First-principles data

Y2Hf2N3 (R-3m)
functional: r2SCAN meta-GGA
cohesive energy: 6.72 eV/atom
states at Fermi level: 0.322 per eV per atom